First-principles data

With transition-state theory on r2SCAN+rVV10, we obtain for the reaction AlCl3 → AlCl2* + Cl* on clean W(110) surface (1.13 nm² cell, gas at 10 Pa) (remark: this method missed its lab check on sticking probabilities; an upper limit; no saddle was found) a log10(net TOF / s⁻¹) at 150 °C, without competing reactions of 4.3, a log10(net TOF / s⁻¹) at 250 °C, without competing reactions of 4.3, a log10(net TOF / s⁻¹) at 350 °C, without competing reactions of 4.3 and a log10(net TOF / s⁻¹) at 450 °C, without competing reactions of 4.2. With r2SCAN + T-matrix and Boltzmann transport, we obtain for C_Ge in Ge-I (neutral, 1e20 defects/cm³) (remark: this method missed its lab check) a κL at 200 K of 69.5 W/mK, a κL at 400 K of 35.7 W/mK and a κL at 600 K of 24.1 W/mK. Calculations on the gas-phase dissociative ionization e⁻ + SnH(OMe) → SnH + OCH3⁺ (rearranged) + 2 e⁻ with PBE0-D3(BJ)//ωB97X-D3(BJ) (remark: not checked against measurements) yield an Eth (thermochemical, 0 K) of 10.47 eV. With LAK on r2SCAN geometries, we obtain for an In atom (neighbours O at 2.06, 2.09, 2.11 and 2.12 Å; nearest metal Ga at 3.12 Å; 2.24 Å from the defect) at an O vacancy (charge +1; the missing O was bonded to 3 In; nearest metals In at 2.0 Å, In at 2.2 Å, In at 2.3 Å, Ga at 3.3 Å and Ga at 3.7 Å) in InGaZnO₄ in a low-density amorphous state at 4.75 g/cm³ (remark: a learned potential made the glass; this form is never the stable one in HSE06) a s-orbital spin population in the atom's PAW sphere of 0.013 electrons, an α minus β p-electron population in the atom's PAW sphere of 0.009 electrons and a d-orbital spin population in the atom's PAW sphere of 0.006 electrons. With transition-state theory on HSE06-D3(BJ)//r2SCAN+rVV10, we obtain for the reaction O-H* + HfI4 → O-HfI3* + HI on amorphous SiO₂ with a methylated surface, used as a model of SiOCH, having 2.8 Si-CH₃ and 1.4 OH per square nanometer (1.45 nm² cell, gas at 10 Pa) (remark: r2SCAN+rVV10 missed its lab check on sticking probabilities; one patch of a glass that a learned potential made; the slab may have a lower form) an Arrhenius activation energy of the surface reaction starting from the adsorbed state at 250 °C of 0.47 eV, a common logarithm of the forward reaction rate coefficient (per second, from the adsorbed state) at 250 °C of 8.0, a log10 of the reverse rate constant in s⁻¹ at 250 °C of 7.4 and a log10 of the reaction probability per surface collision at 250 °C of 0.0. Calculations on HBr-adsorbed Si(100) (θ = 5.1 HBr/nm², clean starting surface: p(2×2), buckled dimers) (1.18 nm² cell) with r2SCAN+rVV10 (remark: a rebuilt layer, which a real surface needn't reach; this method missed its lab check on level shifts) yield a valence band edge of the slab, referenced to the vacuum level of -5.89 eV and a LUMO energy of the slab with respect to the vacuum level of -4.47 eV. With HSE, we obtain for interstitial W in monoclinic HfO2 (space group P21/c) (remark: a lower state may be missing; this method missed its lab check on levels) an emission bandwidth at 300 K for hole capture by a center of charge +2 of 0.60 eV. Calculations on a C atom (in C2H6In; bonded to 3 H and In) of the adsorbed product of the step InMe3 → InMe2* + Me* on clean Mo(110) surface (coverage 0.89 per nm²) with PBEsol ΔSCF on r2SCAN+rVV10 geometries (remark: not checked against measurements; the product may have lower forms; a charge-transfer final state, so the main line may lie higher) yield a ΔBE(C 1s) vs. C bonded to 3 H and In in InMe3(g) (adsorbate-free surface work function added) of -0.98 eV. With ωB97M-V/SMD//B3LYP-D4, we obtain for the attack of HF₂⁻(aq) that breaks the Zr–O bond of Zr(OH)₃-OSi(OH)₃ (a cluster representing zirconium silicate) (3 further explicit waters, etchant at 1 mol/L, a path on which the metal first binds the new group) (remark: this method missed its lab check; the metal has fewer neighbors than in many solids, so may react far more easily than its film; the metal may hold too few waters; ωB97M-V's barriers on metals are below measured ones; forms with a further bridge, which can be much lower, were left out) a ΔG‡(25 °C, largest rise from reactants or any earlier minimum) of 54.8 kJ mol⁻¹ and a lg(k/s⁻¹) per bond from Eyring theory at 25 °C and c(etchant) = 1 mol/L of 3.2. Calculations on SiH₂Cl₂(ads) on clean Ni(111) (coverage 1.20 per nm², reacted: split into SiHCl (on Ni), H (on Ni) and Cl (on Ni), 1 Si-H and 1 Si-Cl bonds opened) with vdW-DF2 (remark: the same calculation in r2SCAN+rVV10 missed its lab check) yield a reactive adsorption energy from the gas (negative if exothermic) of -1.12 eV. Calculations on the intermediate for W-O bond breaking in aqueous NH₃ etching of WO₃ (cluster model WO₂(OH)-OWO₂OH) (3 further explicit waters, etchant at 1 mol/L, a path on which the metal first binds the new group; at this point: with the bond whole and a new group other than water on the metal) with B3LYP-D4/C-PCM yield a W–O_LG distance (LG: leaving group) of 2.017 Å, a length of the new W-N bond of 2.322 Å and an entering group–reaction centre–leaving group bond angle of 76 °. With RPBE-D3(0) on r2SCAN+rVV10 geometries, we obtain for an isolated S atom on a suspended pristine bilayer of hexagonal SiO₂ (remark: r2SCAN+rVV10 missed the one such barrier measured; the atom probably desorbs more easily than it passes; partly strain, at r2SCAN+rVV10's lattice constant) an energy barrier for passing through the sheet from the landing site of 0.99 eV and a barrier to pass through the sheet from its deepest site of 0.90 eV. With r2SCAN+rVV10, we obtain for a Fe monomer on Ag(111) a nearest-neighbor Ag distance at the saddle point of the minimum-barrier hop of 2.53 Å, a transition-state height above the clean surface's topmost atom, for the lowest-barrier hop of 1.89 Å, a Bader charge at the saddle point of the lowest-barrier hop of 0.35 e and an unsigned Hirshfeld spin moment of the adatom in the transition state for the easiest hop of 3.40 μB. With HSE06 on r2SCAN geometries, we obtain for a Zn atom (bonded to 4 O; 3.86 Å from the defect) at an O vacancy (charge 0; the missing O was bonded to 2 In and 2 Zn; nearest metals In at 2.0 Å, Zn at 2.0 Å, Zn at 2.1 Å, In at 2.4 Å and Zn at 3.4 Å) in amorphous In-Zn-O with In:Zn = 1:2 (remark: such values missed their lab check; a learned potential made the glass; it may ionize in a larger cell) a zinc-67 quadrupolar coupling C_Q of -17.2 MHz. With r2SCAN+rVV10, we obtain for a surface Si atom (bonded to 4 Ni and Si, and to Cl of the adsorbate; 0.1 Å above the adsorbate-free surface's top heavy atom; one of 2 alike) beside intact adsorbed SnCl4 on clean NiSi(010) surface (indexed in Pnma with b as the shortest axis) (coverage 0.89 per nm²) (remark: the thin slab distorts; the surface is metastable, as it has a lower form; partly dissociated, with a bond stretched by over 18%; at best metastable, as a reacted form is lower) a minimum Si–Ni bond length of 2.25 Å, a longest Si–Ni bond length of 2.41 Å, an interatomic distance between bonded Si atoms of 2.51 Å and a Si–Cl bond length to the adsorbate of 2.20 Å. With r2SCAN on r2SCAN+rVV10 geometries, we obtain for one Ar atom in amorphous Si2N2O (at one cell's bottleneck, in a ring of 5 Si, 4 N and 1 O atoms, centred 1.82 Å from the nearest atom of the undisturbed glass, closest contact Ar to O 2.37 Å) (remark: not checked against measurements; a learned potential made the glass) an energy barrier for permeation from the gas phase to the highest saddle point on the most favourable path through the glass of 5.84 eV and a diffusion energy barrier ΔE_diff (top of the easiest pathway through the glass, with the lowest-energy site as zero) of 5.44 eV.